## melt-quenched amorphous InGaZnO4 (quench rate 3 K/ps), Zn atom (bonded to 4 O; 2.78 Å from the defect) at an O vacancy holding two H (charge 0; as two H on metals; the missing O was bonded to 2 In, 1 Ga and 1 Zn; nearest metals Ga at 1.7 Å, Zn at 2.0 Å, In at 2.2 Å, In at 2.6 Å and Zn at 3.3 Å)
LAK on r2SCAN geometries results
remark: such values missed their lab check; a learned potential made the glass
quadrupole coupling C_Q of ⁶⁷Zn: -16.4 MHz